Computed values

| Crystal | Symmetry | System | Functional | Seebeck coefficient α for a doping density of 1e+18/cm³ at 600 K [uV/K] | Seebeck coefficient α for a doping density of 1e+19/cm³ at 600 K [uV/K] | Seebeck coefficient α for a doping density of 1e+20/cm³ at 600 K [uV/K] | Seebeck coefficient α for a doping density of 1e+21/cm³ at 600 K [uV/K] |
|---|---|---|---|---|---|---|---|
| ZrMo2O8 | Pmn21 | electrons | HSE06 + spin-orbit coupling | -576 | -379 | -192 | -66 |